Simulation summary

formula  system  theory  remark  additional specific resistance due to the solute [fΩ m²]  resistance-area product [fΩ m²]  average electron reflection coefficient [%]  Landauer conductance per unit area [×10¹⁵ S/m²]
W in the Σ11 (332) symmetric grain boundary with a [1-10] tilt axis in bcc Mo  substituting for Mo, 4.3 solute atoms per nm²  PBEsol + Landauer transport  the same calculation in r2SCAN missed its lab check on pure metals' clean boundaries; the solute hardly binds there; the solute's site lies off the boundary plane; may not be converged  0.016  0.901  52.9  0.5868
grain-boundary Ti in fcc Cu (Σ13 symmetric tilt, plane (510), axis [001])  substituting for Cu, 1.02 solute atoms per nm²  r2SCAN + Landauer transport  this method missed its lab check on pure metals' clean boundaries; what a magnetic solute adds depends strongly on the functional; the functionals differ on the solute's moment; may not be converged  0.123  0.235  21.0  0.8919
Mn at the (10-12)[1-210] symmetric tilt grain boundary in hcp Ru  substituting for Ru, 1.46 solute atoms per nm²  LDA + Landauer transport  the same calculation in r2SCAN missed its lab check on pure metals' clean boundaries; what a magnetic solute adds depends strongly on the functional; the functionals differ on the solute's moment; may not be converged; its magnetic state is unsure  -0.010  0.529  47.9  0.9067